Computed values

| formula | space group | system | functional | remark | E_surf [J m-2] |
|---|---|---|---|---|---|
| Cu3Zn2Ga3S8(110) | #81 | - | DFT-r2SCAN | - | 0.55 |
| Ti2MoFe6(103) | #141 | - | DFT-r2SCAN | - | 2.68 |
| CaNi3GeO8 | R-3m | (0001) surface | DFT-r2SCAN | - | 0.79 |
| CsBiMn4Te3(001) | #38 | - | r2SCAN+rVV10 | may be polar | 0.34 |
| Fe4CoRh3(100) | #229 | - | DFT-r2SCAN | - | 2.40 |
| BiRu2O7(110) | #24 | - | DFT-r2SCAN | - | 0.22 |
| CsAsTe(101) | #82 | - | r2SCAN+rVV10 | - | 0.16 |
| AlSi5B23(1-11) | #1 | - | r2SCAN+rVV10 | may be polar | 2.31 |
| HfTi3Fe2Pd3Sn4(102) | #105 | - | DFT-r2SCAN | - | 1.66 |
| CdSnSb2(110) | #115 | - | r2SCAN+rVV10 | - | 0.56 |
| Mn4Al3Si5(001) | #99 | - | DFT-r2SCAN | - | 1.62 |
| ZnVN2(110) | #33 | - | DFT-r2SCAN | - | 1.31 |